Computed values

Formula & Space group & System & Method & Mean atomic volume [Å3/atom] \\
\hline
Si3GeSn2 & Imm2 & +3% uniaxial strain along [010] & GFN1-xTB (tight binding) & 25.8 \\
InCuO & C2/c & - & GGA-PBEsol & 17.8 \\